According to PBEsol on rescaled r²SCAN geometries, cleavage through a sheet of interstitial N in the (100) plane of Mo (Im-3m) (2.52 N per nm² or 1 per 4 primitive cells of the plane, neutral cell, cut between atomic planes 1.58 Å apart) (remark: not checked against measurements; may be of another magnetic state) has a change in the relaxed work of separation per N atom (its segregation energy from the crystal to the new surface, negative if it embrittles) of -2.80 eV, a relative change in the relaxed work of separation (from the pure crystal's) of -16.2 % and a relaxed work of separation (both faces together) of 5.94 J/m².